gaseous PH(OMe), name: hydrido(methoxo)phosphorus | ωB97M-V without VV10//ωB97X-D3(BJ) (remark: not checked against measurements) | electronic contribution to the mean static polarizability: 6.95 Å3
amorphous SiO2 with 4.1 OH/nm², tricarbonyl(trimethylenemethane)ruthenium adsorbed on a full inhibitor layer of CF3COOH (bound by CF3COOH + OH* → C2O2F3* + H2O; 3.4 per nm²), less one molecule per cell,, surface cell area 1.45 nm² | transition-state theory on rev-vdW-DF2//r2SCAN+rVV10 (remark: not checked against measurements; one patch of a glass that a learned potential made; the slab has a lower form; with estimated vibrations) | common logarithm of k_des in s⁻¹ for the molecularly adsorbed species leaving intact at 150 °C: 12.5
free-standing Hf0.5Zr0.5O2 slab (parent phase: monoclinic P21/c, orientation: (001), cation layers: 2), interleaved Hf and Zr planes, top and bottom surfaces each with 2 H2O adsorbed per 27 Å² cell | LDA on r2SCAN+rVV10 geometries (remark: not checked against measurements) | relative energy ΔE taking the bulk m-phase (P21/c) and isolated H2O at 0 K as zero: -313.7 meV per cation | energy of the parent bulk crystal relative to the bulk monoclinic (P21/c) phase: 0.3 meV per cation
an isolated pair of neutral Si and Tl atoms, lowest electronic state found, relative to the separate atoms | scalar-relativistic ωB97M-V (remark: not checked against measurements; lacks spin-orbit coupling, which matters here) | pair potential V(r) at r = 1.6 Å: 10.00 eV | pair potential V(r) at r = 1.8 Å: 3.471 eV | pair potential V(r) at r = 2 Å: 0.543 eV | pair potential V(r) at r = 2.2 Å: -1.100 eV | pair potential V(r) at r = 2.4 Å: -1.788 eV
one Ru atom on free-standing monolayer 1H-TaS2 with one S vacancy in the upper face | rev-vdW-DF2 (remark: the same calculation in r2SCAN+rVV10 missed its lab check) | depth of the deepest binding site below the free-atom energy (positive if bound): 5.77 eV | saddle-point energy for permeation relative to the free atom: -3.61 eV | most favorable site energy measured from bulk ruthenium: 1.39 eV | ΔETS for passing through the sheet (ref. bulk Ru): 3.55 eV | energy change from an adatom on the pristine sheet to the most stable site: -0.47 eV | energy difference between the penetration transition state and an adatom on the pristine sheet, positive if the transition state is higher: 1.69 eV
the reaction AlCl* + H* → Al* + HCl* on Cu(111) | harmonic transition-state theory on r2SCAN+rVV10//rev-vdW-DF2 (remark: the same calculation in rev-vdW-DF2 missed its lab check on barriers; only an estimate, as no saddle converged) | log10 of the forward reaction rate per site in s⁻¹ at unit coverages and 200 °C: -9.9 | log10 of the forward reaction rate per site in s⁻¹ at unit coverages and 300 °C: -5.4 | log10 of the forward reaction rate per site in s⁻¹ at unit coverages and 400 °C: -2.3
Ti substituting for Cu at the (112)[1-10] symmetric tilt grain boundary in θ-CuAl2, solute coverage 1.21 atoms/nm² | r2SCAN + Landauer transport (remark: this method missed its lab check on pure metals' clean boundaries; may include another fault beside the boundary; a lower structure may exist; may not be converged) | ΔγGB (specific resistance change from the clean GB): 0.205 fΩ m² | ASR (area-specific resistance): 0.793 fΩ m² | mean electron reflection probability: 44.1 % | specific Landauer conductance (per unit area): 0.5562 ×10¹⁵ S/m²
amorphous organosilicate dielectric (SiCOH) averaging 0.67 methyl groups per silicon atom (simulated as Si27C18O45H54), reaction Si-CH3 + H2O → Si-OH + CH4 of one molecule with one Si-CH3 bond, at one 1.84 Å bond picked for a low product, with the attacked Si bonded to 3 O and 1 C, and the leaving C to 3 H and 1 Si at angles of 107°, 112° and 113° to the bond, before the molecule comes | r2SCAN+rVV10 (remark: the glass is a bond-switching model) | attacked-Si Bader charge: 3.15 e | atoms-in-molecules (AIM) net charge of the leaving carbon: -0.76 e
antipolar orthorhombic (Pbca) HfO2 doped with 3.12 cat.% Ba, charge-compensated by oxygen vacancies on 1.56% of the O sites, Hf31BaO63 SQS supercell, one configuration, matched to the polar phase's (111) plane at -1% biaxial strain, own lowest-energy orientation | LDA (remark: not checked against measurements) | calculated energy gap (counting any defect levels): 4.06 eV
interstitial F at the Σ11 (113)[1-10] STGB in CaF2-type CoSi2, one impurity atom per 0.94 nm² | PBEsol (remark: not checked against measurements; the fracture surfaces are metastable) | effect of solute on work of separation, per solute atom, Rice-Wang (positive = cohesion-enhancing, negative = embrittling), ground-state solute site on either fracture surface: -1.91 eV
unsaturated Si bond with three Si back-bonds near the SiO2/Si0.75Ge0.25(001) interface, Si0.75Ge0.25 being strained to Si, 0.8 Å into the Si0.75Ge0.25 from interface 2, total charge 0, reaction: Si-H → bare Si + H on a nearby anion | r2SCAN (remark: one path at one site in one model; the same calculation in HSE06 missed its lab check) | forward activation energy: 2.78 eV
gaseous SnF2(NH2), name: amidodifluorotin | CCSD(T)//ωB97X-D3(BJ) (remark: not checked against measurements) | vertical ionisation energy (VIE): 9.47 eV | vertical electron affinity (VEA): 2.66 eV | EA_adiab: 3.27 eV | E(neutral) − E(anion) at the anion's equilibrium geometry: 3.88 eV
amorphous TiO2 with 4.1 OH/nm², reaction OH* + AcOH → OAc* + H2O (AcOH = acetic acid), surface cell area 1.46 nm² | HSE06-D3(BJ)//r2SCAN+rVV10 (remark: r2SCAN+rVV10 missed its lab check on barriers; one patch of a glass that a learned potential made) | transition-state energy relative to the adsorbed state: 0.27 eV | apparent activation energy relative to the separated reactants: -1.05 eV
acetic acid adsorbed on fluorinated monoclinic HfO2(001), with 7.6 bridging F per nm², adsorbed without dissociation, 0.95/nm² | ωB97M-V//r2SCAN+rVV10 (remark: not checked against measurements; one of several forms of this termination; the surface is metastable, as it has a lower form) | energy of adsorption, negative when adsorption is favorable: -1.67 eV
gas-phase reaction ZrCl3(OEt) → ZrHCl3 + MeCHO | transition-state theory on CCSD(T)//PBE0-D3(BJ) (remark: not checked against measurements; the saddle lies below the separated products) | base-10 logarithm of the high-pressure limiting rate constant (in s⁻¹) at 200 °C: -11.6 | base-10 logarithm of the high-pressure limiting rate constant (in s⁻¹) at 300 °C: -6.7 | base-10 logarithm of the high-pressure limiting rate constant (in s⁻¹) at 400 °C: -3.6
amorphous InGaZnO4 (a-InGaZnO4), O atom (bonded to 1 In, 1 Ga and 2 Zn; 2.76 Å from the defect) at an O vacancy (charge 0; the missing O was bonded to 2 In and 2 Ga; nearest metals In at 1.6 Å, Ga at 2.0 Å, Ga at 2.4 Å, In at 2.6 Å and Zn at 2.9 Å) | HSE06 on r2SCAN geometries (remark: such values missed their lab check; a learned potential made the glass) | NQCC C_Q for ¹⁷O: -1.72 MHz